First-principles data

When an intermediate of the gas-phase ligand exchange Rh(hfac)(CO)2 + AlH(CH3)2 → RhH(CO)2 + Al(hfac)(CH3)2 (singlet, with both the old and the new bonds; hfac: hexafluoroacetylacetonate) is calculated with r²SCAN-D4//ωB97X-D3(BJ) (remark: not checked against measurements), the enthalpy at 298 K relative to the separated reactants is -137.2 kJ/mol.